{"compound": "titanium cobalt silicide (TiCoSi)", "space_group": "No. 62", "system": "(001) surface, 3.4 Å thick film", "method": "r²SCAN", "remark": "doubtful: it includes the strain energy of another functional's geometry", "surface energy σ [J/m^2]": 2.61}